Calculated properties

Within WC, Mo on the Au site in tetragonal Nb-Au compound Nb3Au2 in #139 (site fraction 1/10) (remark: doubtful: it includes the strain energy of another functional's geometry) is found to have a substitution energy of 1.4 eV.
Within r²SCAN+D3(BJ)-ATM, B on the Ga site (site 1 of 2) in monoclinic ordered Ga0.25Al0.75As in #8 (site fraction 1/4) is found to have a substitution energy of 1.9 eV.
H substituting for O in wurtzite ZnO in P63mc (1 in 24) was studied in r²SCAN, where its substitution energy equals 4.6 eV.
Se substituting for Sb (site 2 of 4) in GaAl2PSb2 in P1 (1 in 8) was studied in PET-OMAD-S (machine-learned potential), where its substitution energy equals -1.0 eV.
Within r²SCAN, Zn on the Cu site in tetragonal AgCuHgGeS4 in #82 (site fraction 1/4) is found to have a substitution energy of -0.2 eV.
Within r²SCAN, Ru on the Co site in orthorhombic cobalt nickel silicide (CoNiSi4) in #59 (site fraction 1/4) is found to have a substitution energy of 0.5 eV.
Within rev-vdW-DF2, Si on the C site in trigonal Ta2CSeTe in #156 (site fraction 1/7) is found to have a substitution energy of 1.9 eV.
S on the Sb site in tetragonal Ga4SnSb2Se in #121 (site fraction 1/8) was studied in GGA-PBEsol (remark: doubtful), where its substitution energy equals -0.3 eV.
Within r²SCAN+SOC, Au on the Cu site in orthorhombic Ag-Cu-Ni-Sn compound AgCuNiSn in #40 (site fraction 1/8) (remark: doubtful: it includes the strain energy of another functional's geometry) is found to have a substitution energy of 0.1 eV.
Within OFR2, Lu on the Sn site in trigonal Ir-Sn compound IrSn in #164 (site fraction 1/18) (remark: doubtful: it includes the strain energy of another functional's geometry) is found to have a substitution energy of -0.8 eV.
Within HSE, Lu on the Sc site in orthorhombic scandium silicide (Sc2Si3) in #43 (site fraction 1/12) is found to have a substitution energy of 0.2 eV.
Within r²SCAN+D3(BJ)-ATM, Cd substituting for Ag (14-fold site) in Ca2ScAg3 in P4/mmm (1 in 12) is found to have a substitution energy of 0.0 eV.
Cd on the Zn site in tetragonal zinc vanadium oxide (ZnV2O4) in #141 (site fraction 1/4) was studied in GGA-PBEsol (remark: not the ground state), where its substitution energy equals 1.1 eV.
Cs on the K site in cubic potassium hafnium tantalum oxide (K2HfTaO6) in #225 (site fraction 1/8) was studied in TM (remark: doubtful: it includes the strain energy of another functional's geometry), where its substitution energy equals 1.0 eV.
Sb on the Al site (next to 3 C) in rhombohedral Al8C3N4 in #166 (site fraction 1/24) was studied in GGA-PBEsol, where its substitution energy equals 3.6 eV.
Within r²SCAN+rVV10, Mg on the Ge site in cubic chromium germanide (Cr3Ge) in #223 (site fraction 1/8) is found to have a substitution energy of 2.7 eV.
Zr on the Hf site (14-fold site) in monoclinic hafnium nickel germanide (Hf4NiGe4) in #12 (site fraction 1/12) was studied in optB88-vdW (remark: doubtful: it includes the strain energy of another functional's geometry), where its substitution energy equals -0.2 eV.
Within GGA-PBEsol, Pb substituting for In in BaInSnH in P3m1 (1 in 9) (remark: doubtful) is found to have a substitution energy of 0.9 eV.
Pd on the Pt site (next to 1 Al, 7 Pt and 4 Zn) in orthorhombic Pt-Zn-Al compound Pt5Zn2Al in #55 (site fraction 1/20) was studied in HSE, where its substitution energy equals -0.1 eV.
Within HSE, Cl on the S site (site 1 of 8) in monoclinic beryllium cadmium zinc sulfide (BeCdZn2S4) in #8 (site fraction 1/16) (remark: doubtful: it includes the strain energy of another functional's geometry) is found to have a substitution energy of 1.5 eV.
Within rev-vdW-DF2, Si on the Ge site in tetragonal yttrium palladium zinc germanide (YPdZnGe2) in #119 (site fraction 1/10) (remark: doubtful: it includes the strain energy of another functional's geometry) is found to have a substitution energy of -0.3 eV.
Within SOGGA, Sr on the Ca site in rhombohedral Ca-Pd-Cu-Zn compound CaPdCuZn in #160 (site fraction 1/8) (remark: doubtful: it includes the strain energy of another functional's geometry) is found to have a substitution energy of 0.1 eV.
Within optB88-vdW, Zn on the Au site (9-fold site) in tetragonal barium gold silicide (BaAu3Si) in #107 (site fraction 1/15) (remark: doubtful: it includes the strain energy of another functional's geometry) is found to have a substitution energy of 0.3 eV.
Ag substituting for Cu in Pt5Cu2Ga in Pbam (1 in 8) was studied in GGA-PBEsol, where its substitution energy equals 0.7 eV.